Hf$_2$TiSe$_6$, Hf$_{\mathrm{Ti}}$[0] defect in a sheet, 36-atom simulation cell / r2SCAN+D3(BJ)-ATM / VBM depth below vacuum: 5.70 eV
Sn$_3$AsTe$_2$ [I4/mmm, tetragonal], (110) face, 12.1 Å thick film / DFT-HSE06 / calculated band gap: 0.00 eV